DFT results

We ran r²SCAN+D3(BJ) on a (100) slab of TiRb2Cl4Br2 (I4/mmm) (10.7 Å film) and found that its IP is 7.00 eV.
We ran DFT (r2SCAN) on the neutral aluminum vacancy (V_Al) (site 2 of 2) in Al3GaN4 (P-4m2) (32-atom cell, from the pure elements) and found that its energy of formation is 8.90 eV.
We ran hybrid DFT (HSE06) on alpha-PbO2 (Pbcn) and found that its calculated largest energy gap near the Fermi level is 0.203 eV and its calculated highest occupied to lowest unoccupied eigenvalue gap is 0.203 eV. In the lab, PbO2 (β, P42/mnm) shows an optical gap of 1.7 eV.
When Ag substituting for Pd in Ca2PdCuP2 (P-6m2) (1 in 4) is calculated with DFT (PBEsol), the energy of substitution is 0.90 eV.
When Al2Tb (Fd-3m) is calculated with hybrid DFT (HSE06) (remark: doubtful: the run may have ended in a false, metastable or unconverged electronic or spin state), the density of states within about 0.4 eV of the Fermi energy is 1.199 states/eV per atom, the spin polarization near EF is -75.59 % and the largest atomic spin magnetic moment is 6.690 Bohr magnetons.
When a neutral F vacancy in Li2TiF6 (P-31m) (27-atom cell) is calculated with TASK, the total spin magnetic moment of the cell is 1 Bohr magnetons and the largest atomic spin magnetic moment is 0.705 Bohr magnetons.
When a cobalt-on-nickel substitution (Co_Ni) in NiIrBa2O6 (Fm-3m) (1 in 4) is calculated with DFT (r2SCAN) (remark: doubtful: two programs disagree under PBEsol), the energy of substitution is -0.11 eV.
We ran PBEsol+D3(BJ) on a two-dimensional crystal of BiSb3Se4Te2 (Cm) (2 layers) and found that its IP is 5.49 eV.
We ran GAM on the (010) surface of Ag6ZnGa5 (C2/m) (13.1 Å film) and found that its calculated energy gap is 0.00 eV.
We ran DFT (LDA) on a (001) slab of NaCl-type NpN (19.2 Å film) (remark: doubtful: differences from other cells or methods may come from unequal k-meshes, smearings or other settings) and found that its largest atomic spin magnetic moment is 2.661 Bohr magnetons.
We ran DFT (r2SCAN) on InPdTi (P-62m) and found that its unit-cell edge length a is 7.701 Å, its c lattice constant is 3.037 Å, its density is 8.595 g/cm^3, its average nearest-neighbour interatomic distance is 2.767 Å and its mean separation ⟨d⟩ between palladium and its 11 closest neighbors is 2.846 Å.
We ran DFT (PBEsol) on a tin-on-indium substitution (Sn_In) in InPd3 (Pm-3m) (1 in 8) and found that its density of states within about 0.4 eV of the Fermi energy is 0.736 states/eV per atom.